Crystal; Space group; System; Functional; Ionisation energy [eV]
Al3InSb4(010) surface; No. 8; t_film = 11.1 Å; DFT-r2SCAN; 5.0
CdBa2P2(110) surface; No. 36; t_film = 12.9 Å; DFT-r2SCAN; 2.6